DFT results

According to r2SCAN ΔSCF on r2SCAN+rVV10 geometries, a surface Cu atom (bonded to 8 Cu, and to Cl and Mo of the adsorbate; level with the adsorbate-free surface's top heavy atom) beside intact adsorbed MoO2Cl2 on clean Cu(100) surface (areal coverage of 0.99 per square nanometer) (remark: its lab check passed, but had no case like this; at best metastable, as a reacted form is lower) has a Cu 2p3/2 binding energy (referenced to the Fermi level, calibrated to one measured line) of 932.75 eV, a Cu 2p3/2 core-level shift with respect to the substrate line of -0.05 eV, an initial-state Cu 2p3/2 chemical shift referenced to the substrate signal of 0.00 eV and a final-state relaxation term in BE(Cu 2p3/2) − BE(substrate Cu 2p3/2) of -0.05 eV.